{"formula": "Rb2CrSnCl6", "sg": "#12", "xc": "r2SCAN+U+rVV10", "formation energy [eV per atom]": -1.65}
{"formula": "YCu11Zn", "sg": "#12", "xc": "DFT (r2SCAN)", "formation energy [eV per atom]": -0.10}
{"formula": "Pd5TlSb", "sg": "P4/mmm", "xc": "DFT (r2SCAN)", "formation energy [eV per atom]": -0.37}
{"formula": "K2Pd(SO4)2", "sg": "#2", "xc": "DFT (r2SCAN)", "formation energy [eV per atom]": -1.63}
{"formula": "LaYMo2C3", "sg": "#8", "xc": "DFT (r2SCAN)", "formation energy [eV per atom]": -0.32}
{"formula": "ScAg2Zn", "sg": "#216", "xc": "DFT (r2SCAN)", "formation energy [eV per atom]": -0.20}
{"formula": "TiCuAu", "sg": "#107", "xc": "DFT (r2SCAN)", "formation energy [eV per atom]": -0.32}
{"formula": "CrCu4Sn", "sg": "F-43m", "xc": "DFT (r2SCAN)", "formation energy [eV per atom]": 0.03}
{"formula": "Sr2MgNi2", "sg": "#71", "xc": "DFT (r2SCAN)", "formation energy [eV per atom]": 0.04}
{"formula": "Tl4OTe", "sg": "#11", "xc": "r2SCAN+rVV10", "formation energy [eV per atom]": -0.46}
{"formula": "Sc2PtAs", "sg": "#38", "xc": "DFT (r2SCAN)", "formation energy [eV per atom]": -1.36}
{"formula": "W3FeB3", "sg": "#63", "xc": "DFT (r2SCAN)", "formation energy [eV per atom]": -0.37}
{"formula": "C15H14INO", "sg": "#4", "xc": "r2SCAN+rVV10", "formation energy [eV per atom]": -0.07}
{"formula": "ScMnRhSi2", "sg": "#119", "xc": "DFT (r2SCAN)", "formation energy [eV per atom]": -0.84}
{"formula": "Ni2RhSb6", "sg": "#162", "xc": "DFT (r2SCAN)", "formation energy [eV per atom]": -0.26}
{"formula": "Ba3Ag3Au", "sg": "C2/m", "xc": "DFT (r2SCAN)", "formation energy [eV per atom]": -0.40}